* Co2FeNi (Pmm2): vdW-DF2 net magnetization 1.55 Bohr magnetons per atom